Calculated properties

| Compound | Functional | Remark | Result |
|---|---|---|---|
| interface of InAlN (25% In) with In0.125Al0.375Ga0.5N on GaN(0001) | HSE06 with spin–orbit coupling | this method failed a lab check: barrier for holes | hole barrier from the first layer into the second -0.129 eV |
| interface of AlGaN (56.25% Al) with InAlN (18.75% In) on GaN(0001) | HSE06 with spin–orbit coupling | this method failed a lab check: barrier for holes | hole barrier from the first layer into the second 0.070 eV |
| interface of KTaO3 with YIn0.75Lu0.25O3 on YIn0.75Lu0.25O3(001) | a dielectric-dependent hybrid with spin–orbit coupling | - | hole barrier from the first layer into the second 0.035 eV |
| interface of In0.5625Ga0.4375As0.125Sb0.875 with GaSb on InAs(110) | HSE06 with spin–orbit coupling | - | hole barrier from the first layer into the second 0.102 eV; theoretical first layer's gap 0.262 eV |
| interface of GaSb with In0.75Ga0.25As0.375Sb0.625 on GaSb(110) | HSE06 with spin–orbit coupling | - | hole barrier from the first layer into the second 0.028 eV; theoretical second layer's gap 0.147 eV |
| Al0.0625Ga0.9375N/In0.1875Ga0.8125N on GaN(0001) | HSE06 with spin–orbit coupling | this method failed a lab check: barrier for holes | hole barrier from the first layer into the second -0.257 eV |
| interface of InPSb (87.5% Sb) with In0.4375Al0.5625As0.125Sb0.875 on InP0.25Sb0.75(001) | HSE06 with spin–orbit coupling | the electron barrier from the first layer into the second and hole barrier from the first layer into the second missed their lab checks | hole barrier from the first layer into the second 0.207 eV; theoretical first layer's gap 0.111 eV |
| KNbO3/LaSc0.75Lu0.25O3 on KNbO3(001) | a dielectric-dependent hybrid with spin–orbit coupling | the hole barrier from the first layer into the second missed its lab check | hole barrier from the first layer into the second -0.064 eV |